Relaxed structures from a DFT study of N on O's site next to Nb on Hf's site in HfO2 (P21/c); on the O site with 3 Hf at a mean 2.08 Å

They can include metastable forms, forms that only their symmetry keeps from distorting, and reference structures, such as a clean host or a free molecule. Many lattices were held, and may come from another functional. Learned potentials proposed many of the starting structures, and made any amorphous part.

A supercell with the defect (47 Hf, 1 N, 1 Nb and 95 O atoms, charge +1, net moment 1 μB), relaxed in HSE06:
144
Lattice="-4.2489 10.3633 -5.2169 4.2489 10.3633 5.2169 11.0918 -5.1816 -5.2374" pbc="T T T"
Hf 7.697 5.358 -8.902
O 6.161 6.518 -7.951
O 6.643 3.844 -7.72
O 6.66 9.029 -7.735
O 8.499 11.213 -7.081
O 8.479 0.868 -7.038
O 8.448 6.025 -7.014
O 3.361 6.053 -7.037
Hf 5.082 10.143 -6.756
Hf 5.071 4.966 -6.744
Hf 7.3 2.37 -6.309
Hf 2.193 7.558 -6.315
Hf 7.301 7.557 -6.31
O 9.037 -1.726 -6.039
O 3.903 3.464 -6.018
O 9.028 3.457 -6.046
O -1.204 8.642 -6.026
O 3.908 8.645 -6.032
O 9.027 8.646 -6.046
O 10.856 6.434 -5.369
O 5.739 11.62 -5.352
O 10.889 -3.926 -5.337
O 10.853 1.246 -5.345
O 5.735 1.255 -5.337
O 0.621 6.45 -5.337
O 5.734 6.438 -5.339
O 10.85 11.607 -5.349
O 0.575 11.665 -5.316
O 6.214 3.923 -5.109
O 1.102 9.133 -5.119
O 6.216 9.106 -5.119
O 8.052 12.064 -4.451
O 8.048 1.722 -4.43
O 2.931 6.906 -4.427
O 8.046 6.909 -4.427
N -2.072 12.116 -4.357
O 2.929 12.08 -4.436
Hf 9.762 -2.38 -4.152
Hf 9.76 2.812 -4.15
Hf 9.762 7.988 -4.152
Hf 4.645 2.806 -4.137
Hf -0.464 7.996 -4.143
Hf 4.646 7.991 -4.145
Nb -0.415 13.226 -4.116
Hf 4.653 13.169 -4.149
Hf 9.75 13.162 -4.149
Hf 6.875 0.214 -3.706
Hf 11.958 0.221 -3.729
Hf 1.757 5.405 -3.702
Hf 6.875 5.401 -3.705
Hf 11.99 5.393 -3.713
Hf 1.759 10.587 -3.702
Hf 6.87 10.576 -3.705
Hf 11.991 10.58 -3.705
Hf 6.873 15.758 -3.709
O 8.597 -0.869 -3.428
O 3.469 4.307 -3.406
O 8.591 4.314 -3.428
O -1.639 9.521 -3.429
O 3.468 9.496 -3.419
O 8.59 9.489 -3.425
O 3.474 14.671 -3.415
O 8.587 14.666 -3.42
O 0.193 11.777 -2.769
O 5.306 1.334 -2.72
O 10.43 1.329 -2.748
O 0.194 6.53 -2.723
O 5.306 6.522 -2.732
O 10.426 6.514 -2.746
O 5.3 11.696 -2.735
O 10.421 11.699 -2.735
O 5.305 16.879 -2.733
O 5.788 -1.333 -2.509
O 10.898 3.842 -2.514
O 0.679 3.858 -2.502
O 5.784 3.855 -2.49
O 5.779 9.033 -2.504
O 10.902 9.029 -2.517
O 0.659 9.053 -2.502
O 0.651 14.213 -2.52
O 5.785 14.209 -2.509
O 2.499 0.874 -1.781
O 7.616 0.873 -1.82
O 2.501 6.056 -1.817
O 7.617 6.058 -1.818
O 12.735 6.05 -1.829
O 2.479 11.228 -1.813
O 7.617 11.242 -1.826
O 2.496 16.413 -1.808
Hf 4.218 -0.212 -1.531
Hf -0.898 4.965 -1.531
Hf 4.222 4.99 -1.544
Hf 9.333 4.968 -1.54
Hf -0.916 10.147 -1.523
Hf 4.212 10.148 -1.533
Hf 9.332 10.149 -1.542
Hf -0.882 15.335 -1.5
Hf 4.226 15.331 -1.532
Hf 1.341 2.39 -1.102
Hf 6.446 2.372 -1.099
Hf 11.562 2.367 -1.109
Hf 1.324 7.562 -1.089
Hf 6.449 7.565 -1.095
Hf 11.559 7.555 -1.104
Hf 1.337 12.741 -1.077
Hf 6.44 12.737 -1.093
Hf 1.328 17.923 -1.08
O 3.095 3.466 -0.77
O 8.147 3.471 -0.812
O 13.272 3.454 -0.824
O 3.04 8.641 -0.803
O 8.158 8.653 -0.808
O 3.042 13.829 -0.808
O 4.891 6.433 -0.119
O 9.991 6.439 -0.13
O 4.869 11.62 -0.122
O 0.264 3.912 0.116
O 5.338 3.91 0.144
O 10.468 3.918 0.094
O 0.24 9.099 0.113
O 5.349 9.108 0.11
O 10.475 9.106 0.095
O 0.245 14.29 0.106
O 5.35 14.294 0.103
O 0.228 19.457 0.119
O 2.086 6.861 0.786
O 7.19 6.914 0.796
O 12.303 6.894 0.781
O 2.07 12.082 0.798
O 7.175 12.082 0.802
O 2.063 17.278 0.808
Hf 3.784 7.985 1.079
Hf 8.909 7.997 1.074
Hf 3.79 13.17 1.078
Hf 6.033 5.422 1.525
Hf 6.005 10.574 1.52
O 2.629 4.2 1.758
O 2.611 9.481 1.809
O 7.725 9.499 1.809
O 2.617 14.677 1.804
O 4.434 6.503 2.491
O 4.445 11.7 2.494
O 4.921 9.025 2.722
Hf 3.356 10.147 3.694
